- potassium barium nickel oxide (KBa7Ni8O24) (P-6m2, no. 187): r2SCAN calculated energy band gap 0.00 eV
- CrTe (Fm-3m): r²SCAN+rVV10 calculated energy band gap 0.00 eV [experimental value: CrTe (B8_1 (NiAs type), P63/mmc): band gap = 0 eV (metallic, no gap)]